GGA-PBE predicts that a (11-20) slab of ilmenite-type zinc metagermanate in R-3 (10.1 Å thick) has a ⟨dNN⟩ of 1.893 Å, a vertical distance between the film's topmost and bottommost nuclei of 9.780 Å and a shortest interatomic distance of 1.774 Å. GGA-PBEsol gives PtFeCoNi5 in Immm a magnetization M of 1.0 μB/atom.